Within PBE+D3, the (0001) surface plane of ordered Si0.5Sn0.5 in R-3m, No. 166 (13.7 Å film with H-terminated surfaces) is found to have an IP of 4.44 eV.
A neutral O vacancy (next to 1 Hf and 2 Sn) in HfSnO4 in Cmmm (24-atom cell) was studied in DFT (PBE), where its calculated widest gap in the density of states around EF equals 0.912 eV and its calculated energy of the lowest unoccupied state relative to the highest occupied state equals 0.912 eV.
Within DFT (PBE), a (010) film of ZrO2 (about 10 Å thick) is found to have a calculated minimum direct band gap of 3.323 eV.
Within DFT (PBE), Ca2 Mg1 O8 P2 in R-3m, No. 166 is found to have a formation enthalpy of -2.64 eV atom⁻¹.
The (110) surface plane of zinc-blende AlP (17.4 Å thick film) was studied in PBEsol+D3, where its IP equals 5.58 eV.
C1 N1 Nb2 in P3m1, No. 156 was studied in DFT (PBEsol), where its electronic DOS in a window of about ±0.2 eV centered on the Fermi energy equals 0.687 states/eV per atom.
Cl6 La1 Y1 in P-6, No. 174 was studied in DFT (PBEsol), where its formation enthalpy equals -2.41 eV atom⁻¹.
Experiment gives Os (P63/mmc) a = 2.74, c = 4.33 Å (hexagonal) and a density of 22.48 g/cm³ (hcp, 298 K). Within DFT (PBEsol), hcp Os is found to have a unit-cell edge length a of 2.730 angstrom, a lattice parameter c of 4.310 angstrom, a volumetric mass density of 22.72 g/cc, an average nearest-neighbour interatomic distance of 2.670 angstrom and an average distance from Os to its 12 nearest neighbors of 2.700 angstrom.